DFT results

compound	symmetry	method	calculated electronic band gap [eV]
PbLaLiSeTe2	Cmcm	hybrid DFT (HSE06)	1.9